First-principles data

Calculations on the CoPdSb2 (10-10) surface (P-3m1, No. 164) (film 17.1 angstroms in thickness) with HISS yield a calculated band gap of 0.00 eV. Calculations on a (010)-oriented film of Ti4Fe2As3 (t_film ≈ 11 Å, surface ∥ parent {10-10}_hex, Hf replacing the outermost Ti) with optPBE-vdW yield a calculated band gap of 0.00 eV. Calculations on manganese ditelluride (Pa-3, No. 205) with HSE yield a calculated band gap of 0.00 eV. Calculations on Mg4TeS3O16 (P-43m, No. 215) with SCAN0 yield a calculated band gap of 6.69 eV.